First-principles data

Calculations on an In atom (bonded to 5 O; to 6 O without the defect; 2.46 Å from the defect) at interstitial H (charge -1; as H on metal; nearest metals Ga at 1.6 Å, In at 2.5 Å, In at 2.5 Å, Zn at 2.6 Å and Ga at 2.6 Å) in low-density a-InGaZnO₄ (ρ = 5.53 g/cm³) with LAK on r2SCAN geometries (remark: such values missed their lab check, which had only other elements; a learned potential made the glass; usually not the lowest form at this charge) yield an indium-115 quadrupolar coupling C_Q of -231 MHz.